Hg4Pd3Zr (I4/mmm) by MACE-MPA-0 (machine-learned potential) (remark: doubtful: the cell and its end members may not have kept one structure) -> energy of mixing from ZrHg and PdHg in the P4/mmm structure 80.12 meV/atom